First-principles data

Task: estimate the PBE0-D3(BJ)//ωB97X-D3(BJ) result for the gas-phase dissociative electron attachment e⁻ + AlHEt → AlEt + H⁻ (remark: not checked against measurements).
Answer: thermochemical threshold at 0 K 1.47 eV

Task: estimate the r²SCAN-D4//ωB97X-D3(BJ) result for the gas-phase dissociative electron attachment e⁻ + GeF(NH2) → Ge(NH2)⁻ + F (remark: not checked against measurements).
Answer: thermochemical threshold at 0 K 5.14 eV

Q: What does r²SCAN-D4//ωB97X-D3(BJ) give for the gas-phase dissociative electron attachment e⁻ + GaClBr2 → GaBr2⁻ + Cl (remark: not checked against measurements)?
A: The thermochemical threshold at 0 K is 1.00 eV.

Q: What does CCSD(T)//ωB97X-D3(BJ) give for the RhHCl⁻ + H dissociation channel of electron attachment to an isolated RhH$_2$Cl molecule (remark: not checked against measurements; a species has a lower, rearranged form)?
A: The thermochemical threshold at 0 K is 0.61 eV.

Task: estimate the B2GP-PLYP-D3(BJ)//ωB97X-D3(BJ) result for the gas-phase ion-pair formation e⁻ + SiF(OEt) → SiF⁻ + OEt⁺ (rearranged) + e⁻ (remark: not checked against measurements).
Answer: thermochemical threshold at 0 K 10.48 eV

Q: What does CCSD(T)//ωB97X-D3(BJ) give for the gas-phase dissociative ionization e⁻ + AlPhCl → AlCl + Ph⁺ + 2 e⁻ (remark: not checked against measurements)?
A: The thermochemical threshold at 0 K is 10.13 eV.

Q: What does r²SCAN-D4//ωB97X-D3(BJ) give for the gas-phase dissociative electron attachment e⁻ + MoCp(OMe) → MoCp + OCH3⁻ (remark: not checked against measurements)?
A: The thermochemical threshold at 0 K is 3.31 eV.

Q: What does PBE0-D3(BJ)//ωB97X-D3(BJ) give for gas-phase dissociative attachment (e + AlCl(NiPr$_2$) → NiPr$_2$⁻ + AlCl) (remark: not checked against measurements)?
A: The thermochemical threshold at 0 K is 1.24 eV.

Task: estimate the B2GP-PLYP-D3(BJ)//ωB97X-D3(BJ) result for the gas-phase dissociative electron attachment e⁻ + ZnCl2(NCMe) → ZnCl2⁻ + MeCN (NCMe: acetonitrile) (remark: not checked against measurements).
Answer: thermochemical threshold at 0 K -0.43 eV

Task: estimate the B2GP-PLYP-D3(BJ)//ωB97X-D3(BJ) result for the gas-phase dissociative electron attachment e⁻ + Si(nPr)Cl3 → Si(nPr)Cl2⁻ + Cl (remark: not checked against measurements).
Answer: thermochemical threshold at 0 K 2.60 eV

Task: estimate the PBE0-D3(BJ)//ωB97X-D3(BJ) result for the gas-phase dissociative ionization e⁻ + nBuNH2 → CH3CH2CH2CHNH2 + H⁺ + 2 e⁻ (parent molecule: butylamine).
Answer: thermochemical threshold at 0 K 17.35 eV

Task: estimate the r²SCAN-D4//ωB97X-D3(BJ) result for Y–H bond cleavage on electron attachment to gas-phase YH giving H⁻ and neutral Y (remark: not checked against measurements; an atom's spin-orbit lowering may be too small).
Answer: thermochemical threshold at 0 K 1.82 eV

Q: What does r²SCAN-D4//ωB97X-D3(BJ) give for the gas-phase dissociative ionization e⁻ + SnHBr2 → SnBr2⁺ + H + 2 e⁻ (remark: not checked against measurements)?
A: The thermochemical threshold at 0 K is 10.54 eV.

Task: estimate the B2GP-PLYP-D3(BJ)//ωB97X-D3(BJ) result for the gas-phase dissociative ionization e⁻ + Ti(MeCp)F3 → Ti(MeCp)F2⁺ + F + 2 e⁻ (remark: not checked against measurements).
Answer: thermochemical threshold at 0 K 12.87 eV

Q: What does ωB97M-V//ωB97X-D3(BJ) give for the SiFCl$_2$⁻ + Br dissociation channel of electron attachment to an isolated SiFCl$_2$Br molecule (remark: not checked against measurements)?
A: The thermochemical threshold at 0 K is 1.11 eV.

Q: What does ωB97M-V//ωB97X-D3(BJ) give for gas-phase negative ion formation via e⁻ + BrF$_2$ → BrF + F⁻ (remark: not checked against measurements)?
A: The thermochemical threshold at 0 K is -2.07 eV.

Q: What does r²SCAN-D4//ωB97X-D3(BJ) give for electron-impact cracking of GaCl(NH$_3$) gas to GaCl⁺ + NH$_3$ + 2e⁻ (remark: not checked against measurements)?
A: The thermochemical threshold at 0 K is 10.26 eV.

Q: What does ωB97M-V//ωB97X-D3(BJ) give for the gas-phase dissociative ionization e⁻ + Co(C2Me2)(CO)(NO) → Co(C2Me2)(NO)⁺ + CO + 2 e⁻ (C2Me2: 2-butyne) (remark: not checked against measurements; far from the other functionals; spin-contaminated; a ground state's spin is unsure)?
A: The thermochemical threshold at 0 K is 7.82 eV.

Task: estimate the B2GP-PLYP-D3(BJ)//ωB97X-D3(BJ) result for the gas-phase dissociative electron attachment e⁻ + PH2Me → PH2⁻ + CH3 (remark: not checked against measurements).
Answer: thermochemical threshold at 0 K 1.81 eV

Q: What does B2GP-PLYP-D3(BJ)//ωB97X-D3(BJ) give for ion-pair dissociation of gaseous B(PH$_3$) into B⁻ and PH$_3$⁺ by electron impact (remark: not checked against measurements; a ground state's spin is unsure)?
A: The thermochemical threshold at 0 K is 9.86 eV.

Task: estimate the ωB97M-V//ωB97X-D3(BJ) result for Br⁻ formation from gaseous SiClBr by electron-induced ion-pair dissociation, leaving SiCl⁺ (remark: not checked against measurements).
Answer: thermochemical threshold at 0 K 7.64 eV

Q: What does B2GP-PLYP-D3(BJ)//ωB97X-D3(BJ) give for the gas-phase dissociative ionization e⁻ + MoMe(CO)2 → MoMe(CO)⁺ + CO + 2 e⁻ (remark: not checked against measurements)?
A: The thermochemical threshold at 0 K is 8.87 eV.

Task: estimate the CCSD(T)//ωB97X-D3(BJ) result for the breakup of a free Au(PF$_3$) molecule into atomic gold and PF$_3$⁻ on electron capture (remark: not checked against measurements).
Answer: thermochemical threshold at 0 K 1.20 eV

Task: estimate the PBE0-D3(BJ)//ωB97X-D3(BJ) result for the Si⁻ + I channel of DEA to gaseous SiI (remark: not checked against measurements).
Answer: thermochemical threshold at 0 K 1.69 eV